Simulation summary

Compound, Space group, Theory, Permittivity at 633 nm (ε1), Permittivity at 633 nm (ε2)
CaNi6Sb4, P-6m2, DFT (r2SCAN), 0.44, 13
ZrTiAsP, P63mc, DFT (r2SCAN), 1.9, 20
Fe7Ni, Im-3m, DFT (r2SCAN), -3.7, 19
GeHfRh5, P4/mmm, DFT (r2SCAN), -1.7, 18
Bi3In3S8, R-3m, r²SCAN+rVV10, 7.9, 4.2
B2Rh5Sc2Sn, P4/mbm, DFT (r2SCAN), 6.0, 20
CuCr2S4, Fd-3m, DFT (r2SCAN), 11, 5.8
Bi2Ir2Zr5, Cmce, DFT (r2SCAN), 6.0, 18
Ba3Ga2Zn4, C2/m, DFT (r2SCAN), -7.4, 8.1
ZrVCr, Imma, DFT (r2SCAN), -7.6, 30
La4Au2N, Cmce, DFT (r2SCAN), -4.2, 12
Ir6Ga5Al, Immm, DFT (r2SCAN), 2.8, 16